At the r2SCAN+rVV10 level, Zn/O co-substituted zinc-blende Al0.75Sc0.25N with cation-site Zn and anion-site O fractions of 2.08% and 2.08% respectively (relaxed lattice parameters and positions (zero stress), one Al35Sc12ZnN47O SQS, no configurational averaging) shows an effective coordination number of N of 3.9, a mean bond length of N of 1.934 Å, an effective coordination number of O of 3.5 and a mean bond length of O of 1.976 Å.
According to r2SCAN+rVV10, wurtzite Al0.75Sc0.25N with La on 8.33% of the cation sites ((0001) film at -3% biaxial strain, one quasi-random Al32Sc12La4N48 cell) has an effective coordination number of N of 3.6 and a mean bond length of N of 1.928 Å.
According to r2SCAN+rVV10, Al0.75Sc0.25N:Lu (12.5 cat%), layered hexagonal structure with the layers fixed flat (relaxed lattice parameters and positions (zero stress), one Al30Sc12Lu6N48 SQS, no configurational averaging) has an effective coordination number of N of 4.4 and a mean bond length of N of 2.030 Å.
At the r2SCAN+rVV10 level, wurtzite GaN with Zn on 16.7% of the cation sites and Zr on 16.7% of the cation sites (stress-free, one quasi-random Ga32Zn8Zr8N48 cell) shows an effective coordination number of N of 3.9 and a mean bond length of N of 1.982 Å.
According to r2SCAN+rVV10, Lu-substituted Ga0.75Sc0.25N in the zinc blende structure, with a Lu cation site fraction of 8.33% (relaxed lattice parameters and positions (zero stress), one Ga32Sc12Lu4N48 SQS, no configurational averaging) has an effective coordination number of N of 3.9 and a mean bond length of N of 1.998 Å.
At the r2SCAN+rVV10 level, layered hexagonal (held flat) Al0.75Sc0.25N with B on 12.5% of the cation sites (stress-free, one quasi-random Al30Sc12B6N48 cell) shows an effective coordination number of N of 3.2 and a mean bond length of N of 1.817 Å.
According to r2SCAN+rVV10, wurtzite AlN with 8.33% Ca and 8.33% Ti on the cation sublattice ((0001)-oriented film at +1% biaxial strain, single Al40Ca4Ti4N48 special quasirandom structure) has an effective coordination number of N of 3.7 and a mean bond length of N of 1.913 Å.
According to r2SCAN+rVV10, zinc-blende-type AlN alloyed with Mg and Hf at cation fractions of 25% and 25%, respectively (relaxed lattice parameters and positions (zero stress), one Al24Mg12Hf12N48 SQS, no configurational averaging) has an effective coordination number of N of 3.8 and a mean bond length of N of 1.972 Å.
According to r2SCAN+rVV10, magnesium and tantalum co-doped AlN, hexagonal BN-like polymorph with planarity enforced, 8.33% and 4.17% of cation sites respectively (relaxed lattice parameters and positions (zero stress), one Al42Mg4Ta2N48 SQS, no configurational averaging) has an effective coordination number of N of 4.6 and a mean bond length of N of 1.961 Å.
According to r2SCAN+rVV10, wurtzite AlN with 4.17% Ga and 4.17% Lu on the cation sublattice (relaxed lattice parameters and positions (zero stress), one Al44Ga2Lu2N48 SQS, no configurational averaging) has an effective coordination number of N of 3.9 and a mean bond length of N of 1.899 Å.
According to r2SCAN+rVV10, wurtzite GaN with 16.7% Mg and 16.7% Zr on the cation sublattice ((0001)-oriented film at 0% biaxial strain, single Ga32Mg8Zr8N48 special quasirandom structure) has an effective coordination number of N of 3.9 and a mean bond length of N of 1.988 Å.
According to r2SCAN+rVV10, NaCl-type AlN with 33.3% Zn and 16.7% Ta substitution on the cation sublattice (relaxed lattice parameters and positions (zero stress), one Al24Zn16Ta8N48 SQS, no configurational averaging) has an effective coordination number of N of 5.5 and a mean bond length of N of 2.085 Å.
According to r2SCAN+rVV10, wurtzite GaN with 4.17% Mg and 2.08% Ta on the cation sublattice (relaxed lattice parameters and positions (zero stress), one Ga45Mg2TaN48 SQS, no configurational averaging) has an effective coordination number of N of 4.0 and a mean bond length of N of 1.949 Å.
At the r2SCAN+rVV10 level, NaCl-type AlN with 4.17% Be and 4.17% Hf substitution on the cation sublattice (relaxed lattice parameters and positions (zero stress), one Al44Be2Hf2N48 SQS, no configurational averaging) shows an effective coordination number of N of 5.8 and a mean bond length of N of 2.018 Å.
According to r2SCAN+rVV10, Al0.67Sc0.33N:B (8.33 cat%), layered hexagonal structure with the layers fixed flat (epitaxially strained to the (0001) plane of the wurtzite phase at +2% biaxial strain, single Al28Sc16B4N48 SQS) has an effective coordination number of N of 3.3 and a mean bond length of N of 1.859 Å.
According to r2SCAN+rVV10, rock salt AlN with Ca on 33.3% of the cation sites and V on 16.7% of the cation sites (stress-free, one quasi-random Al24Ca16V8N48 cell) has an effective coordination number of N of 3.4 and a mean bond length of N of 1.979 Å.
At the r2SCAN+rVV10 level, wurtzite Al0.67Sc0.33N with 2.08% Hf on the cation sublattice and 2.08% C on the anion sublattice (relaxed lattice parameters and positions (zero stress), one Al31Sc16HfCN47 SQS, no configurational averaging) shows an effective coordination number of N of 3.8, a mean bond length of N of 1.954 Å, an effective coordination number of C of 4.2 and a mean bond length of C of 1.997 Å.
According to r2SCAN+rVV10, Al0.67Sc0.33N:Y (8.33 cat%), layered hexagonal structure with the layers fixed flat (epitaxially strained to the (0001) plane of the wurtzite phase at -1% biaxial strain, single Al28Sc16Y4N48 SQS) has an effective coordination number of N of 3.4 and a mean bond length of N of 1.912 Å.
At the r2SCAN+rVV10 level, P42/nmc-phase ZrO2 whose cation sites are 12.5% V and whose anion sites are 6.25% N (relaxed lattice parameters and positions (zero stress), one Zr28V4O60N4 SQS, no configurational averaging) (remark: the tetragonal cell is distorted, and is tetragonal only on average) shows an effective coordination number of N of 1.1 and a mean bond length of N of 1.700 Å.
At the r2SCAN+rVV10 level, the layered hexagonal polymorph of Al0.67Sc0.33N (kept unbuckled) containing 2.08% beryllium in its cation sublattice and 2.08% oxygen in its anion sublattice (relaxed lattice parameters and positions (zero stress), one Al31Sc16BeN47O SQS, no configurational averaging) shows an effective coordination number of N of 4.5, a mean bond length of N of 2.003 Å, an effective coordination number of O of 4.5 and a mean bond length of O of 2.133 Å.
According to r2SCAN+rVV10, cubic rocksalt (B1) Ga0.75Sc0.25N with 8.33% lanthanum substitution on the cation sublattice (relaxed lattice parameters and positions (zero stress), one Ga32Sc12La4N48 SQS, no configurational averaging) has an effective coordination number of N of 4.3 and a mean bond length of N of 2.086 Å.
According to r2SCAN+rVV10, NaCl-type GaN with 8.33% Mg and 4.17% Nb substitution on the cation sublattice (relaxed lattice parameters and positions (zero stress), one Ga42Mg4Nb2N48 SQS, no configurational averaging) has an effective coordination number of N of 5.9 and a mean bond length of N of 2.111 Å.
At the r2SCAN+rVV10 level, wurtzite GaN with 16.7% Mg and 8.33% Ta on the cation sublattice (relaxed lattice parameters and positions (zero stress), one Ga36Mg8Ta4N48 SQS, no configurational averaging) shows an effective coordination number of N of 3.9 and a mean bond length of N of 1.964 Å.
According to r2SCAN+rVV10, wurtzite GaN with 25% Zn and 8.33% Mo on the cation sublattice (relaxed lattice parameters and positions (zero stress), one Ga32Zn12Mo4N48 SQS, no configurational averaging) has an effective coordination number of N of 3.8 and a mean bond length of N of 1.950 Å.
At the r2SCAN+rVV10 level, cubic rocksalt (B1) Al0.67Sc0.33N with 2.08% indium substitution on the cation sublattice (relaxed lattice parameters and positions (zero stress), one Al31Sc16InN48 SQS, no configurational averaging) shows an effective coordination number of N of 5.8 and a mean bond length of N of 2.100 Å.
At the r2SCAN+rVV10 level, wurtzite AlN with 8.33% In and 8.33% La on the cation sublattice (relaxed lattice parameters and positions (zero stress), one Al40In4La4N48 SQS, no configurational averaging) shows an effective coordination number of N of 3.6 and a mean bond length of N of 1.921 Å.
At the r2SCAN+rVV10 level, NaCl-type AlN with 8.33% Zn and 8.33% Hf substitution on the cation sublattice (relaxed lattice parameters and positions (zero stress), one Al40Zn4Hf4N48 SQS, no configurational averaging) shows an effective coordination number of N of 5.8 and a mean bond length of N of 2.051 Å.
At the r2SCAN+rVV10 level, wurtzite Al0.75Sc0.25N with Ga on 33.3% of the cation sites (stress-free, one quasi-random Al20Ga16Sc12N48 cell) shows an effective coordination number of N of 3.8 and a mean bond length of N of 1.949 Å.
According to r2SCAN+rVV10, zinc blende Al0.67Sc0.33N with Ca on 2.08% of the cation sites and O on 2.08% of the anion sites (stress-free, one quasi-random Al31Sc16CaN47O cell) has an effective coordination number of N of 3.8, a mean bond length of N of 1.953 Å, an effective coordination number of O of 3.4 and a mean bond length of O of 1.985 Å.
At the r2SCAN+rVV10 level, wurtzite AlN with 12.5% Zn and 12.5% Ge on the cation sublattice (relaxed lattice parameters and positions (zero stress), one Al36Zn6Ge6N48 SQS, no configurational averaging) shows an effective coordination number of N of 3.9 and a mean bond length of N of 1.896 Å.